DFT results

* Bi4Ag5Se4S5 in #139: r2SCAN+rVV10 E_f -0.2 eV/atom
* TiMnFe4Si2 in R-3m: DFT (r2SCAN) E_f -0.3 eV/atom
* corundum-type dititanium trioxide in #167: HSEsol E_f -3.1 eV/atom; vs measured: formation enthalpy = -1520 kJ/mol (298 K)
* Mn4Ni9Cd8 in P4/m: DFT (r2SCAN) E_f 0.0 eV/atom
* Hf3Si2 in P4/mbm: DFT (r2SCAN) E_f -0.8 eV/atom
* V3BiO9 in #20: DFT (r2SCAN) E_f -2.3 eV/atom
* Pb2ZrO6 in P21/c: DFT (r2SCAN) E_f -1.8 eV/atom
* SnBa3Si2O8 in #164: DFT (r2SCAN) E_f -2.9 eV/atom
* ZrBiPo2 in I4/mcm, no spin: r2SCAN+D4 E_f -0.3 eV/atom
* spinel Sn3N4 in Fd-3m: r2SCAN+rVV10 E_f 0.0 eV/atom
* W2Cu3K3S7 in #4: DFT (r2SCAN) E_f -0.9 eV/atom
* ThSmGe2 in #141: DFT (r2SCAN) E_f -0.9 eV/atom
* ZnCu2SiTe4 in #31: DFT (r2SCAN) E_f -0.2 eV/atom
* Ga8In3GdF36 in #164: PBE0 E_f -2.9 eV/atom
* Hf3C2N in #164: DFT (r2SCAN) E_f -1.4 eV/atom
* Re2WRuNi2O11F in #2: DFT (r2SCAN) E_f -1.7 eV/atom
* Ta3MnO6 in #71: DFT (r2SCAN) E_f -2.6 eV/atom
* Rb12BaY13SbS25 in R3: DFT (r2SCAN) E_f -2.1 eV/atom
* Be4TiN4 in P2/c, no spin: DFT (r2SCAN) E_f -1.2 eV/atom
* FeTcV2 in #225: DFT (r2SCAN) E_f -0.2 eV/atom
* Ba4LaAsS4 in I4/m: HSE06+D3 E_f -2.3 eV/atom
* Y8Si5 in #140: DFT (r2SCAN) E_f -0.7 eV/atom
* K2Zn13Se14 in P-4m2: r2SCAN+rVV10 E_f -0.9 eV/atom
* PdTi7Si16O48 in #3: r2SCANh E_f -2.9 eV/atom